First-principles data

crystal	space group	theory	remark	result
Zr₂Pd₉In	I4mm	r²SCAN	-	free-carrier plasma energy without interband screening 3.09 eV; unscreened plasma energy (minimum over polarisation directions) 2.81 eV; solar absorptance at zero transmittance 43 %; luminous transmittance T_lum for a 10 nm thin film 12 %; spectral width of the indefinite-permittivity range 0.00 eV; avg. Im ε_inter for λ from 800 to 2500 nm 28
LuCrB4	Pbam	r²SCAN	-	ΔH_f -0.73 eV/atom
CrNi₃Pt	C2/m	r²SCAN	-	volume per atom 12.1 A^3/atom
PdVTe2	Pmna	r2SCAN+rVV10	-	absolute value of the spin moment μ_S at the V site (SOC included) 2.00 μB
sodium hydrogen difluoride	Pnnm	r²SCAN	-	stiffness matrix element C11 64.1 GPa; stiffness matrix element C12 31.9 GPa; stiffness matrix element C13 27.4 GPa; stiffness matrix element C22 67.1 GPa; stiffness matrix element C23 18.5 GPa; stiffness matrix element C33 50.9 GPa
LaCuSn	P6₃/mmc	r²SCAN	-	stiffness matrix element C11 148 GPa; stiffness matrix element C12 50.7 GPa; stiffness matrix element C13 43.8 GPa; stiffness matrix element C33 88.3 GPa; stiffness matrix element C44 45.0 GPa
CoRuIr	Imm2	r²SCAN	-	Fermi-level density of states g(E_F) in the presence of SOC 1.03 per eV per atom; E_coh with spin-orbit coupling 5.63 eV/atom
Am2O2I	C2/m	r²SCAN	-	Am 6d orbital occupancy per atom 1.2; normalized first moment of the occupied Am 6d projected density of states about E_F -4.77 eV; Am 5f orbital occupancy per atom 6.6; normalized first moment of the occupied Am 5f projected density of states about E_F -0.68 eV; O 2p orbital occupancy per atom 4.7; normalized first moment of the occupied O 2p projected density of states about E_F -4.64 eV
YScAg₂	P4/mmm	r²SCAN	-	free-carrier plasma energy without interband screening 4.66 eV; unscreened plasma energy (minimum over polarisation directions) 3.99 eV; lowest plasmon energy 11.23 eV; plasmonic quality factor −ε_1/ε_2 at 633 nm 0.51; solar absorptance at zero transmittance 40 %; luminous transmittance T_lum for a 10 nm thin film 51 %
SrAu₈Al₄	I4/mmm	r²SCAN	-	Bader partial charge averaged over Sr sites 1.43 e; Bader partial charge averaged over Au sites -1.06 e; Bader partial charge averaged over Al sites 1.75 e
Rh₂CuZn₃	Cmmm	r²SCAN	-	Rh 4d orbital occupancy per atom 8.8; normalized first moment of the occupied Rh 4d projected density of states about E_F -2.39 eV; Cu 3d orbital occupancy per atom 9.8; normalized first moment of the occupied Cu 3d projected density of states about E_F -3.24 eV; Zn 3d orbital occupancy per atom 10; normalized first moment of the occupied Zn 3d projected density of states about E_F -7.28 eV
Na₃Tb₂TmS₆	C2/m	r²SCAN	4f levels left out	E_above_hull 1 meV per atom; theoretical density 4.60 g cm⁻³
Na₂Au₂ThTe₄	C2/m	r2SCAN+rVV10	-	Bader partial charge averaged over Na sites 0.86 e; Bader partial charge averaged over Au sites -0.35 e; Bader partial charge averaged over Th sites 2.03 e; Bader partial charge averaged over Te sites -0.76 e
CsTlCaF6	Imma	r²SCAN	-	volume per atom 21.1 A^3/atom
TlSr₂YCl₈	P2/m	r2SCAN+rVV10	-	energy offset between the first and second valence bands 0.95 eV
Mg2BiS	R-3m	r²SCAN	-	magnitude of the Bi quadrupole coupling constant 504 MHz; highest nuclear quadrupole resonance frequency of bismuth 84.0 MHz; V_zz at the S nucleus -1.06 ×10²¹ V/m²; (V_xx − V_yy)/V_zz at the S site 0.00; magnitude of the S quadrupole coupling constant 1.79 MHz; highest nuclear quadrupole resonance frequency of sulfur 0.893 MHz